{"compound": "L12 CoNi3", "method": "PET-OMat-S (machine-learned potential)", "energy relative to the R-3m structure [meV/atom]": 13.64}